Calculated properties

Calculations on Cs2MgSnSe2S2 [P21212] with PBEsol yield a volume of 30 Å³/atom.
Calculations on Li3Pr4CuMo8O32 [C2, No. 5] with r²SCANh yield a volume of 13 Å³/atom.
Calculations on RbGdO2 [R-3m, No. 166] with r2SCAN yield a shear modulus of 48 GPa and a Young's modulus of 120 GPa.
With r²SCAN+rVV10, we obtain for Al5As3Se3 [Cm, No. 8] a bulk modulus of 54 GPa.
With r2SCAN, we obtain for LuAuO2 [P6_3/mmc, No. 194] a formation energy of -2.4 eV/atom.
Calculations on a (0001)-oriented surface of Ca3Hf5Zr2N10 [R-3m, No. 166] with r2SCAN yield a work function of 3.2 eV.
Calculations on a (0001)-oriented surface of Zr4C2SCl3 [P-3m1, No. 164] with r2SCAN yield a surface energy of 0.0 J/m2.
With r2SCAN, we obtain for the (221) surface of MgPt3 [Pm-3m] a surface energy of 1.8 J/m2.
With r2SCAN, we obtain for a (100)-oriented surface of Zr5Ge2 [C2/c, No. 15] a surface energy of 1.8 J/m2.
With r2SCAN, we obtain for a (21-31)-oriented surface of Na3Ge5TaO14 [P321, No. 150] (remark: perhaps lowered by a distortion) a surface energy of 1.1 J/m2.
Calculations on a (012)-oriented surface of MnFeCo [P2_1/m, No. 11] with r2SCAN yield a work function of 4.3 eV.
With r2SCAN, we obtain for Li2Ba2SrCaSi2N6 [C2/c] an electronic permittivity by r2SCAN of 5.21.
Calculations on Ta2V4O9 [P-3c1, No. 165] with HSE06 yield a formation energy of -2.7 eV/atom.
Calculations on AcScS3 [Pnma, No. 62] with HSE06 yield a calculated band gap of 2.8 eV.
With r2SCAN, we obtain for Ta2Re [I4/mmm, No. 139] a density of 18.11 g/cm³, an energy above competing phases of -15 meV/atom, a cohesive energy of 8.23 eV/atom and a states at Fermi level of 0.34 per eV per atom.
With r2SCAN, we obtain for the (0001) surface of YTh2N2 [P-3m1] a work function of 3.6 eV.
With r2SCAN, we obtain for Cs8(NO2)(N3)7 [P4_2cm, No. 101] a hole self-trapping energy of 1.28 eV and a depth of the self-trapped hole's level of 2.93 eV.
With r2SCAN, we obtain for Ti9Sn4C6 [P-3m1, No. 164] a volume of 14 Å³/atom.
Calculations on Zr6O2N5 [R-3m, No. 166] with r2SCAN yield a formation energy of -2.3 eV/atom.
With r2SCAN, we obtain for Li2Ca2IF5 [P4/nmm, No. 129] a shear modulus of 19 GPa and a Young's modulus of 48 GPa.
With r²SCAN+rVV10, we obtain for a (10-12)-oriented surface of LiSbTe2 [P-3m1, No. 164] a surface energy of 0.4 J/m2.
With r2SCAN, we obtain for CaNiAl2 [Cmcm, No. 63] a density of 3.40 g/cm³, an energy above competing phases of -18 meV/atom, a cohesive energy of 3.98 eV/atom and a states at Fermi level of 0.45 per eV per atom.
With r2SCAN, we obtain for the (011) surface of Cu6PtO8 [Immm] (slab: large) an adsorption energy of H2O by r2SCAN of -1.25 eV, an adsorption energy of NH3 by r2SCAN of -1.82 eV and an adsorption energy of H2O less that of NH3 by r2SCAN of 0.57 eV.
With HSE06, we obtain for Bi7SbSi6O24 [R3, No. 146] a volume of 15 Å³/atom.
With r2SCAN, we obtain for the (100) surface of ZrPd6Zn [P4/mmm] a work function of 4.7 eV.
With r²SCAN+rVV10, we obtain for a (010)-oriented surface of CsCd2F5·2H2O [Immm, No. 71] an ionization energy of 6.9 eV.
Calculations on La11AgAl6B60 [P4/mmm, No. 123] with r2SCAN yield a volume of 11 Å³/atom.
Calculations on Na3GaSiO5 [Pna21] with r2SCAN yield a density of 3.26 g/cm³, an energy above competing phases of 23 meV/atom and a cohesive energy of 4.83 eV/atom.
Calculations on Ca3Sc4O9 [Amm2, No. 38] with HSE06 yield a calculated least direct gap of 4.66 eV.
With r²SCAN, against HSE06's band edges, we obtain for Ni in an interstitial position (Ni_i) in CaGeO3 [I4_1/a, No. 88] a defect's donor level, below the conduction-band bottom of 1.18 eV and a defect's deepest level, from the nearer band edge of 2.01 eV.
Calculations on a (11-23)-oriented surface of Hf2MnAl3 [R-3m, No. 166] with r2SCAN yield a work function of 4.1 eV.
Calculations on a neutral Nb vacancy in NbPdBe7 [R-3m] with r²SCAN+rVV10 yield a change of the net moment by a vacancy of 0.00 μB.